We ran MACE-MPA-0+D3(BJ) (machine-learned potential) on orthorhombic Zr<sub>3</sub>GeO<sub>8</sub> (space group Amm2) (remark: without LO-TO splitting) and found that its highest phonon wavenumber at q = 0 (without LO–TO splitting) is 747 cm-1.
We ran DFT (PBE) on monoclinic Cs<sub>2</sub>BiAsO<sub>4</sub> (space group C2) (same cell size and shape as Cs<sub>2</sub>BiSbO<sub>4</sub>) and found that its conduction-band effective mass is 0.93 mₑ.